Computed values

Task: estimate the RPBE-D3//r2SCAN+rVV10 result for ZrCl4 adsorbed on β-Si3N4(0001) bearing 6.0 Si–H bonds and 6.0 NH groups per nm² (coverage 0.67 per nm², intact) (remark: not checked against measurements).
Answer: adsorption energy (negative if bound) -0.69 eV

Task: estimate the ωB97M-V//r2SCAN+rVV10 result for Ti(OiPr)4 adsorbed on chlorinated rutile TiO2(110), with 2.6 terminal Cl and 2.6 bridging Cl per nm² (coverage 0.44 per nm², intact) (remark: not checked against measurements; partly dissociated, with a bond stretched by over 18%; depends on the slab's thickness; a bond of the surface opens).
Answer: adsorption energy (negative if bound) -1.92 eV

Task: estimate the optB88-vdW//rev-vdW-DF2 result for SiH3Cl on CoSi2(111), Si-terminated, precovered with acac (3.4 nm⁻²) (1.49 nm² cell, acac: acetylacetonate) (remark: the same calculation in rev-vdW-DF2 missed its lab check on clean surfaces; the layer has a lower arrangement that the search missed).
Answer: adsorption energy (negative if bound) -0.31 eV

Q: What does optB88-vdW//rev-vdW-DF2 give for RhCl(CO)2 adsorbed on Si-terminated MnP-type RhSi(011) (axes b < a < c) precovered with 3.8 N(CH3)2 per nm² (1.58 nm² cell) (remark: the same calculation in rev-vdW-DF2 missed its lab check on clean surfaces)?
A: The adsorption energy (negative if bound) is -3.34 eV.

Q: What does rev-vdW-DF2 give for Al(CH3)2Cl adsorbed on the Rh (100) facet (remark: this method missed its lab check; some starts fell apart, so it may be short-lived)?
A: The adsorption energy (negative if bound) is -2.24 eV and the formation energy (against Al(s), CH4(g), HCl(g) and H2(g)) is -2.09 eV.

Q: What does r2SCAN+rVV10//rev-vdW-DF2 give for Cu-precovered (5.5 nm⁻²), Al-terminated θ-CuAl2(001) with adsorbed CuCl (1.46 nm² cell) (remark: the same calculation in rev-vdW-DF2 missed its lab check on clean surfaces; an adsorbed state may be short-lived; the layer has a lower arrangement that the search missed)?
A: The adsorption energy (negative if bound) is -4.11 eV.

Q: What does RPBE//rev-vdW-DF2 give for TiBr4 coadsorbed with a pre-existing N(CH3)2 adlayer (3.7 per nm²) on Si-terminated C54-TiSi2(111) (1.36 nm² cell) (remark: the same calculation in rev-vdW-DF2 missed its lab check on clean surfaces; an adsorbed state may be short-lived)?
A: The adsorption energy (negative if bound) is 0.01 eV.

Task: estimate the ωB97M-V//r2SCAN+rVV10 result for N2 adsorbate on Si(111) with a complete Si–CH3 termination layer (coverage 0.87 per nm², intact) (remark: not checked against measurements).
Answer: adsorption energy (negative if bound) -0.09 eV

Task: estimate the RPBE//rev-vdW-DF2 result for adsorbed SiH3Cl on a CoSi(100) surface terminated by cobalt and silicon and already carrying 2.6 acetylacetonate ligands per square nanometer (1.56 nm² cell, acac: acetylacetonate) (remark: the same calculation in rev-vdW-DF2 missed its lab check on clean surfaces).
Answer: adsorption energy (negative if bound) 0.33 eV

Task: estimate the rev-vdW-DF2 result for MoCl4 adsorbed on Mo/Si-terminated tetragonal MoSi2(110) (remark: this method missed its lab check).
Answer: adsorption energy (negative if bound) -5.08 eV and formation energy (against Mo(s), HCl(g) and H2(g)) -5.55 eV

Task: estimate the rev-vdW-DF2 result for Al-terminated Ni2Al3(10-11) with adsorbed Al(C2H5)2(acac) (acac: acetylacetonate) (remark: this method missed its lab check).
Answer: adsorption energy (negative if bound) -2.77 eV and formation energy (against Al(s), CH4(g), H2O(g) and H2(g)) 3.47 eV

Task: estimate the HSE06-D3//r2SCAN+rVV10 result for EtSH adsorbed on hydroxylated monoclinic ZrO2(-111), with 2.3 terminal OH, 2.3 bridging OH and 2.3 H2O per nm² (coverage 0.75 per nm², intact) (remark: not checked against measurements).
Answer: adsorption energy (negative if bound) -1.02 eV

Q: What does r2SCAN+rVV10 give for NH2 on F/H-terminated AlN(10-10) (one F atop every surface Al, one H atop every surface N) (coverage 1.08 per nm², intact) (remark: not checked against measurements)?
A: The adsorption energy (negative if bound) is -0.58 eV.

Task: estimate the ωB97M-V//r2SCAN+rVV10 result for Mo(CO)6 on clean hexagonal La2O3(0001) (coverage 0.83 per nm², intact) (remark: not checked against measurements; a bond of the surface opens).
Answer: adsorption energy (negative if bound) -0.94 eV

Q: What does r2SCAN+rVV10 give for EtSH adsorbed on 4H-SiC(000-1), with one H on each top C atom (coverage 1.02 per nm², intact) (remark: not checked against measurements)?
A: The adsorption energy (negative if bound) is -0.30 eV.

Task: estimate the r2SCAN+rVV10//rev-vdW-DF2 result for CH3NC(CH3)NCH2(ads) on B-precovered Ru(10-15) with an B areal density of 23.6 × 10^14 cm⁻² (1.35 nm² cell) (remark: the same calculation in rev-vdW-DF2 missed its lab check on clean surfaces; the surface itself rearranges; the search may have missed a lower arrangement of the layer).
Answer: adsorption energy (negative if bound) -5.33 eV and change in adsorption energy from the clean surface (positive if weaker) -1.21 eV